Relaxed structures from a DFT study of amorphous Ni60Al15C25; melt-quenched, begun with parallel moments

They can include metastable forms, forms that only their symmetry keeps from distorting, and reference structures, such as a clean host or a free molecule. Many lattices were held, and may come from another functional. Learned potentials proposed many of the starting structures, and made any amorphous part.

A cell of the glass (21 Al, 35 C and 84 Ni atoms), relaxed in PBEsol with its volume free:
140
Lattice="11.1937 0 0 0 11.1937 0 0 0 11.1937" pbc="T T T"
C 8.361 5.082 0.324
C 9.667 7.841 0.327
C 2.425 0.915 0.536
Ni 6.862 0.88 0.511
Ni 4.242 1.675 0.459
Ni 5.825 7.714 0.493
C 0.759 5.85 0.784
Ni 9.994 5.948 0.793
Ni 0.649 0.291 0.922
Ni 9.282 0.627 0.961
Ni 2.483 4.886 0.972
Al 4.781 5.642 1.035
Ni 10.394 9.468 0.976
Ni 6.313 3.185 1.124
Al 1.701 9.186 1.167
C 7.953 2.112 1.566
Al 10.568 2.563 1.606
Ni 1.818 2.391 1.667
Ni 4.096 8.95 1.671
Ni 7.038 6.06 1.842
Ni 8.526 4.232 2.009
C 6.941 7.925 1.955
Ni 3.082 0.035 2.088
Ni 4.056 3.528 2.108
Ni 0.439 7.245 2.133
Ni 8.963 7.771 2.103
Al 6.145 10.182 2.153
C 10.484 10.918 2.233
Ni 0.466 4.624 2.412
Ni 2.878 6.822 2.469
C 2.261 3.981 2.689
Al 5.08 1.475 2.78
C 8.597 2.287 2.827
C 6.734 4.487 2.847
Ni 8.738 10.13 2.753
C 7.443 8.679 3.007
C 5.646 3.675 3.09
Ni 7.349 0.86 3.217
Al 9.837 5.918 3.332
Ni 0.815 0.006 3.403
C 3.87 8.207 3.437
Ni 9.839 1.016 3.461
Al 10.644 8.956 3.55
Ni 2.092 9.06 3.506
Ni 5.481 5.706 3.868
Ni 4.337 10.002 3.947
C 2.61 10.87 3.865
Ni 2.915 1.489 4.038
Al 0.657 2.461 4.006
Ni 9.642 3.437 4.018
C 2.828 3.906 3.966
C 4.081 6.96 4.025
Ni 7.785 5.07 4.335
Al 1.242 6.894 4.34
Ni 6.887 9.89 4.375
Ni 4.527 3.251 4.611
Ni 7.873 7.575 4.55
Al 6.904 2.676 4.786
Ni 5.584 0.699 5.011
Ni 3.2 5.568 4.953
Ni 0.197 4.869 5.075
Ni 5.443 7.901 5.127
C 9.487 4.949 5.37
C 6.594 6.383 5.4
Ni 10.143 7.009 5.469
Ni 9.186 9.444 5.464
Al 10.763 0.142 5.57
Ni 2.23 3.235 5.611
Ni 0.442 9.004 5.647
C 5.418 9.997 5.565
Ni 1.983 10.889 5.625
Ni 8.207 0.438 5.745
Ni 8.544 3.504 6.205
Ni 5.834 4.784 6.15
Ni 10.915 2.734 6.295
Ni 3.792 9.27 6.311
Al 3.617 1.397 6.372
Ni 8.133 5.867 6.493
C 0.483 6.407 6.455
C 9.2 1.875 6.627
Ni 2.082 7.456 6.554
C 1.966 9.327 6.727
Ni 6.809 9.325 6.754
Ni 5.501 2.5 7.084
C 1.395 3.277 7.22
Ni 1.658 5.139 7.175
Ni 5.243 11.058 7.246
Ni 10.31 5.206 7.262
Al 3.923 6.096 7.284
Ni 6.216 6.92 7.313
Al 8.709 7.947 7.336
C 7.194 11.019 7.397
Ni 1.423 1.419 7.544
Ni 7.598 1.598 7.701
Ni 11.064 7.797 7.689
Ni 10.089 0.747 7.773
C 5.182 4.166 7.807
Ni 0.684 10.189 7.847
Ni 3.152 3.295 8.076
Ni 7.161 4.092 8.157
C 7.733 5.868 8.318
Al 4.885 8.632 8.295
Ni 8.565 10.163 8.301
Al 3.054 10.544 8.264
Ni 9.359 3.021 8.435
Ni 0.603 3.581 8.824
C 0.315 0.679 8.922
C 4.471 4.695 8.903
Ni 4.248 1.297 9.121
Al 0.339 5.966 9.168
C 0.113 8.851 9.23
Ni 6.551 0.046 9.254
Ni 7.019 8.423 9.304
C 7.049 6.528 9.367
Ni 2.705 5.295 9.541
Ni 9.143 5.136 9.637
Ni 5.099 6.431 9.58
Ni 9.594 8.262 9.635
Al 8.7 0.962 9.806
Al 6.321 2.52 9.796
C 3.558 8.913 9.812
Ni 1.838 0.678 9.911
C 10.206 3.586 9.927
Ni 10.635 10.541 9.935
Ni 1.737 9.353 9.956
Ni 10.874 1.851 10.331
Al 2.326 2.933 10.47
C 5.253 0.523 10.559
Ni 4.497 3.912 10.603
Ni 6.758 4.934 10.597
C 1.614 6.177 10.866
Ni 0.314 7.681 10.903
Ni 3.565 10.687 10.941
Ni 8.065 6.947 10.989
C 4.386 8.77 10.952
Al 8.197 9.787 10.988
Ni 8.624 3.071 11.073
Ni 3.135 7.272 11.092
Ni 5.813 9.975 11.07
Ni 0.239 4.12 11.187

A cell of the glass (21 Al, 35 C and 84 Ni atoms), relaxed in PBEsol with its volume free:
140
Lattice="11.1975 0 0 0 11.1975 0 0 0 11.1975" pbc="T T T"
Al 0.355 0.958 0.083
Ni 2.444 7.689 0.144
Ni 10.007 10.288 0.093
Al 3.961 0.835 0.314
Ni 2.437 2.642 0.296
Ni 5.694 10.288 0.339
Ni 5.804 7.685 0.552
C 7.242 0.06 0.799
Ni 0.435 4.436 0.822
Ni 9.734 7.44 0.873
Ni 0.466 8.911 0.923
Ni 7.858 9.187 0.937
Ni 2.285 10.575 1.011
Ni 6.054 1.525 1.134
Ni 8.671 1.435 1.178
C 9.729 4.152 1.227
Al 2.899 4.908 1.235
Al 4.052 9.041 1.345
Ni 5.411 5.236 1.614
Al 7.568 6.32 1.557
C 9.738 9.133 1.625
Al 0.84 6.695 1.715
C 9.112 3.117 1.93
C 1.429 3.196 1.948
Ni 10.919 2.264 2.044
Ni 4.203 2.949 2.138
Ni 3.826 6.915 2.176
Ni 7.225 3.42 2.268
Ni 2.225 1.465 2.532
Ni 0.414 11.029 2.453
Ni 9.805 5.68 2.556
Ni 9.234 10.648 2.59
Ni 6.781 10.701 2.608
Ni 4.289 11.048 2.716
Ni 2.157 8.672 2.804
C 2.415 3.424 2.938
C 5.774 2.283 3.019
Ni 8.575 8.129 2.96
Al 6.106 8.401 2.958
C 2.286 10.78 2.955
C 6.504 4.989 3.06
Ni 10.881 8.748 3.128
C 10.31 0.828 3.303
C 5.755 0.926 3.385
Ni 0.797 4.725 3.45
Al 7.917 1.414 3.537
Ni 3.34 4.937 3.572
Ni 9.417 3.336 3.84
Ni 5.469 6.242 3.948
C 8.814 6.578 4.01
C 2.979 10.198 4.039
Ni 5.581 3.813 4.196
Al 0.907 7.088 4.268
C 10.03 1.574 4.448
Ni 4.26 1.752 4.401
Ni 7.752 5.087 4.386
Ni 3.331 7.156 4.538
Al 1.059 0.837 4.706
Ni 4.539 9.249 4.745
Al 8.265 9.885 4.754
Ni 2.119 3.15 4.881
Ni 7.335 7.522 4.925
C 11.144 9.137 4.944
Ni 6.207 0.021 5.001
Ni 10.141 5.453 5.022
Ni 9.763 7.842 5.154
Ni 1.952 9.127 5.238
C 0.529 4.32 5.318
C 0.306 10.298 5.61
Ni 8.657 1.318 5.743
C 2.953 1.694 5.704
Ni 10.91 2.73 5.682
Ni 1.829 5.574 5.736
Al 4.153 5.114 5.849
Ni 3.401 11.103 5.808
Al 6.337 2.258 5.957
Ni 5.231 7.203 6.205
C 5.063 10.327 6.263
Al 8.699 3.697 6.351
Ni 6.569 9.32 6.55
Ni 10.796 0.553 6.74
Ni 4.045 2.839 6.715
Ni 6.265 4.479 6.747
Ni 8.256 6.067 6.653
C 10.142 6.52 6.737
Ni 0.614 7.632 6.666
C 6.943 7.464 6.78
Al 3.001 7.692 6.853
Ni 10.21 9.474 6.92
Ni 10.993 4.825 7.12
Ni 1.851 1.623 7.215
Al 1.6 10.218 7.349
Ni 5.88 0.382 7.461
Al 2.014 3.96 7.503
C 10.036 7.696 7.533
Al 8.36 10.872 7.58
Ni 4.125 9.804 7.822
Ni 7.799 1.948 7.941
Ni 8.247 8.247 7.873
Ni 10.172 2.506 8.148
Ni 1.736 6.121 8.282
Ni 6.423 6.466 8.315
C 0.376 1.15 8.352
Ni 4.278 4.848 8.485
C 6.138 4.596 8.624
Ni 5.672 2.755 8.748
Ni 7.996 4.294 8.677
Ni 9.619 6.06 8.739
Ni 4.149 7.481 8.933
C 0.125 5.116 8.974
Ni 1.782 8.429 9.027
Ni 10.934 10.731 8.976
C 5.068 0.976 9.096
Al 3.363 2.434 9.144
C 4.012 0.082 9.199
Ni 10.35 8.375 9.324
Ni 2.086 0.292 9.428
C 8.752 2.741 9.4
Al 5.994 9.086 9.398
Ni 1.014 2.504 9.457
Ni 8.23 9.807 9.661
C 2.661 6.6 9.816
Ni 6.714 0.72 9.933
Ni 9.179 0.985 9.864
C 0.333 4.191 10.01
C 5.76 6.994 10.01
Ni 2.242 4.677 10.117
C 0.403 9.531 10.23
C 9.641 6.906 10.345
Ni 7.819 7.398 10.295
Ni 3.619 9.773 10.25
Ni 6.47 5.265 10.436
Ni 0.345 6.497 10.417
Ni 10.107 3.088 10.72
C 1.742 9.488 10.709
Ni 7.528 3.016 10.786
Ni 4.203 6.059 10.794
Al 4.954 3.517 11.087
Ni 9 5.274 11.092
C 8.262 11.051 11.056

A cell of the glass (21 Al, 35 C and 84 Ni atoms), relaxed in PBEsol with its volume free:
140
Lattice="11.2196 0 0 0 11.2196 0 0 0 11.2196" pbc="T T T"
C 3.337 1.745 0.205
Ni 4.43 3.265 0.167
C 0.84 3.353 0.184
C 4.735 7.305 0.178
Ni 2.996 6.604 0.343
Al 10.901 9.401 0.265
Ni 4.749 10.084 0.419
Ni 5.071 1.151 0.533
Ni 7.758 5.939 0.62
Ni 2.209 0.297 0.694
C 5.501 8.328 0.713
C 7.823 4.049 0.848
Ni 0.74 7.296 1
C 9.788 0.225 1.052
Ni 7.535 2.128 1.105
Ni 1.125 4.974 1.113
Ni 2.274 9.169 1.121
Al 7.517 8.428 1.263
Ni 9.685 7.534 1.375
Ni 2.205 2.714 1.485
C 10.629 5.894 1.487
Ni 6.199 4.291 1.692
Ni 6.94 11.009 1.67
C 8.677 0.658 1.807
Al 3.818 4.77 1.759
Ni 10.01 2.209 1.923
Ni 9.258 4.648 2.031
Ni 5.227 6.7 2.131
Ni 9.291 9.902 2.095
Ni 0.174 0.166 2.211
Ni 5.489 9.1 2.432
C 1.958 10.621 2.438
Al 5.392 2.275 2.535
Ni 4.606 0.082 2.706
C 0.581 1.973 2.742
Al 2.397 6.956 2.735
Al 0.181 8.831 2.907
Ni 11.09 6.275 3.246
Ni 8.49 6.804 3.225
C 2.867 0.012 3.349
C 1.585 2.666 3.444
C 9.321 3.349 3.435
Ni 2.287 4.488 3.408
Ni 3.189 9.191 3.368
Ni 7.471 3.145 3.497
C 4.556 7.902 3.539
Ni 11.111 3.769 3.623
Ni 8.267 0.549 3.689
Al 6.596 5.381 3.75
Ni 3.264 1.829 3.794
Al 8.332 9.07 4.043
Ni 4.718 3.851 4.236
Ni 6.366 7.662 4.158
Al 6.078 10.499 4.303
Ni 4.211 6.238 4.43
Ni 1.327 10.5 4.35
Ni 11.18 1.422 4.537
Ni 8.908 4.868 4.641
C 9.8 6.543 4.575
Ni 10.25 10.339 4.663
Ni 5.793 1.562 4.767
C 9.504 0.732 5.098
C 3.124 4.837 5.115
Ni 1.659 6.094 5.093
Ni 3.615 11.008 5.129
Ni 9.114 2.567 5.201
Ni 10.89 7.934 5.201
Ni 1.977 3.267 5.39
Al 2.093 8.471 5.406
Ni 4.537 8.635 5.377
Ni 8.444 7.243 5.683
Al 6.748 3.488 5.843
Ni 6.93 9.157 6.045
Al 7.657 0.694 6.13
Al 1.494 0.859 6.204
Ni 10.611 5.608 6.214
C 9.896 9.238 6.175
Al 4.03 2.119 6.268
C 9.365 4.163 6.392
Al 6.023 6.704 6.378
Ni 4.476 4.667 6.482
Al 11.128 3.055 6.626
C 3.933 9.877 6.65
Ni 3.389 6.816 6.792
C 8.656 9.032 6.791
Ni 0.4 9.815 6.777
Ni 5.455 11.035 6.759
Ni 10.168 0.816 6.88
Ni 8.231 5.422 7.186
Al 1.697 4.998 7.317
Ni 0.935 7.322 7.254
Ni 3.218 0.163 7.585
Ni 8.621 2.915 7.622
Ni 5.114 8.677 7.798
Ni 2.637 9.009 7.795
Ni 6.415 1.725 7.935
Ni 1.938 2.656 7.863
Al 9.874 7.359 7.902
Ni 7.566 7.79 8.031
Ni 7.835 10.393 7.951
Ni 6.354 4.155 8.121
C 4.765 0.914 8.336
C 4.548 4.394 8.305
C 3.733 7.588 8.444
C 0.789 8.848 8.397
Ni 0.993 0.452 8.558
Al 10.083 4.704 8.615
Ni 4.986 6.183 8.609
Ni 4.251 2.643 8.774
C 9.183 0.064 8.852
C 10.43 0.646 8.965
C 7.404 2.904 9.014
C 6.589 9.203 9.046
Ni 10.465 9.766 9.038
Ni 2.354 6.572 9.141
Ni 10.816 2.507 9.206
Ni 5.446 10.645 9.214
Al 7.659 5.752 9.5
Ni 8.337 1.54 9.788
Ni 0.936 4.596 9.829
Ni 0.269 7.632 9.768
Ni 3.461 0.496 9.906
Al 3.278 4.569 9.889
C 7.695 9.046 9.862
Ni 1.54 9.795 9.942
Ni 3.778 8.486 10.091
Ni 2.014 2.384 10.271
Ni 6.396 7.616 10.298
Ni 9.023 7.885 10.256
Ni 6.739 3.653 10.539
C 1.257 6.254 10.697
Ni 8.737 10.431 10.743
Ni 10.954 0.772 10.898
Ni 9.196 3.605 10.891
Ni 10.27 5.825 10.888
C 3.056 10.091 10.889
C 6.149 11.114 10.879
Ni 5.258 5.551 11.019
C 7.291 0.616 11.061
C 10.816 2.712 11.205
